Simulation summary

GGA-PBEsol predicts that CsRbAg₂S₆ (space group C2, monoclinic) has a calculated energy band gap of 1.1 eV.
HSEsol predicts that a (001)-oriented film of SrIrIn₂ (about 8 Å thick, with Ga for the outermost In) has a calculated energy band gap of 0.0 eV.